Task: estimate the PBE+D3(BJ) result for YTaCl8 [P2].
Answer: mean distance from Cl to its nearest neighbour 2.397 Å

Q: What does PBE+D3(BJ) give for Ti3F6Br2Cl4 [C2/m]?
A: The mean distance from Cl to its nearest neighbour is 2.240 Å and the mean distance from Br to its nearest neighbour is 2.396 Å.

Q: What does r2SCAN give for monoclinic Cs₃P₂BrCl₈ [C2/m]?
A: The mean distance from Cl to its nearest neighbour is 2.345 Å and the mean distance from Br to its nearest neighbour is 2.810 Å.